DFT results

Q: What does Stillinger-Weber (force field) give for Cd3HgS2Se2 [Pmm2] (biaxially strained by +0.75% in the (100) plane)?
A: The total energy per atom referenced to zero strain is 1.101 meV/atom and the average of the two in-plane principal stresses (tension taken as positive) is 0.872 GPa.